Calculated properties

At the PBEsol level, Au substituting for Co in Mn2CoAl in F-43m (1 in 8) (remark: doubtful: the moment doesn't fit the electron count, so bands are partly filled on this k-mesh) shows a net μ_spin per cell of 17.68 μ_B and a maximum site-projected spin moment of 2.524 μ_B.
At the PBEsol level, monoclinic Mg₃Zn₁₈S₉P₂Te₁₀ in Cm (distant dopant pair) (remark: doubtful: the k-mesh, or the interpolation on it, may be too coarse) shows a pairwise interaction energy ΔE_int (positive = repulsive) of -0.002 eV.
At the r²SCAN level, a (110)-oriented tetragonal Mn₄Co₃Ni surface in P4/mmm (film 10.0 angstroms in thickness) shows a magnetization M of 2.44 μB per atom.
At the r²SCAN level, a vanadium substitutional on Ti (site 3 of 4) in rhombohedral ordered Hf₀.₁₂₅Zr₀.₃₇₅Ti₀.₅N in R3m (with 25% vanadium) shows a DOS within ~0.4 eV of EF of 0.443 states/eV per atom.
At the PBEsol level, As_Co in L12 VCo₃ (1 in every 24 substituted) shows a DOS within ~0.4 eV of EF of 0.906 states/eV per atom.
According to LDA, Heᵢ⁰ in orthorhombic SnGa₂O₄ in Ama2 (42-site supercell, all Δμ = 0 relative to the elemental phases) (remark: doubtful: it includes the strain energy of another functional's geometry) has an E_form of 0.15 eV.
At the BEEF-vdW level, a (010)-oriented monoclinic Mn₂TiS₄ surface in C2/m (film 8.2 angstroms in thickness) shows a work function Φ of 5.21 eV.
According to WC, monoclinic Ba₂SnTe₃ in C2/c (remark: doubtful: it includes the strain energy of another functional's geometry) has an E_f of -1.32 eV atom⁻¹.